First-principles data

Calculations on Y8Ge3AsTe3 [R-3m] with r2SCAN+rVV10 yield an interband ε2 (3 eV) of 9.0 and an interband ε2 (5 eV) of 8.8. Calculations on CaInTe2 [P4/mmm] with r2SCAN+rVV10 yield an interband ε2 (0.5 eV) of 0.00, an interband ε2 (0.75 eV) of 0.00, an interband ε2 (1 eV) of 0.00, an interband ε2 (1.25 eV) of 0.00, an interband ε2 (1.5 eV) of 0.49 and an interband ε2 (2 eV) of 8.9. With r2SCAN, we obtain for PdSnTe [Pca2_1] an interband ε2 (0.5 eV) of 14, an interband ε2 (0.75 eV) of 25, an interband ε2 (1 eV) of 29, an interband ε2 (1.25 eV) of 30, an interband ε2 (1.5 eV) of 34 and an interband ε2 (2 eV) of 32. With r2SCAN, we obtain for Y5ScP6 [C2/m] an interband ε2 (0.5 eV) of 0.60, an interband ε2 (0.75 eV) of 0.61, an interband ε2 (1 eV) of 7.3, an interband ε2 (1.25 eV) of 11, an interband ε2 (1.5 eV) of 13 and an interband ε2 (2 eV) of 10. Calculations on LaNiRhB2C [I-4m2] with r2SCAN yield an interband ε2 (3 eV) of 10 and an interband ε2 (5 eV) of 6.3. With r2SCAN+rVV10, we obtain for BaSrGa [I4mm] an interband ε2 (0.5 eV) of 40, an interband ε2 (0.75 eV) of 41, an interband ε2 (1 eV) of 28, an interband ε2 (1.25 eV) of 20, an interband ε2 (1.5 eV) of 16 and an interband ε2 (2 eV) of 10. Calculations on SrIr3Al2 [P6/mmm] with r2SCAN yield an interband ε2 (0.5 eV) of 26, an interband ε2 (0.75 eV) of 37, an interband ε2 (1 eV) of 58, an interband ε2 (1.25 eV) of 41, an interband ε2 (1.5 eV) of 28 and an interband ε2 (2 eV) of 11. With r2SCAN+rVV10, we obtain for InSe [Pmmn] an interband ε2 (3 eV) of 11 and an interband ε2 (5 eV) of 8.7. With r2SCAN, we obtain for La3Ir2Si4 [C2/m] an interband ε2 (0.5 eV) of 43, an interband ε2 (0.75 eV) of 31, an interband ε2 (1 eV) of 26, an interband ε2 (1.25 eV) of 25, an interband ε2 (1.5 eV) of 23 and an interband ε2 (2 eV) of 18. Calculations on BaRhCuZn [R3m] with r2SCAN yield an interband ε2 (0.5 eV) of 41, an interband ε2 (0.75 eV) of 26, an interband ε2 (1 eV) of 17, an interband ε2 (1.25 eV) of 16, an interband ε2 (1.5 eV) of 15 and an interband ε2 (2 eV) of 15. Calculations on Ba2Pd4InSb3 [P-4m2] with r2SCAN yield an interband ε2 (3 eV) of 7.0 and an interband ε2 (5 eV) of 6.5. Calculations on NdNiP [P6_3/mmc] with r2SCAN yield an interband ε2 (3 eV) of 7.2 and an interband ε2 (5 eV) of 8.5.